r2SCAN+rVV10 run on ZrAuIn in F-43m, (331) surface (remark: may be polar) finished: surface energy = 1.92 J/m²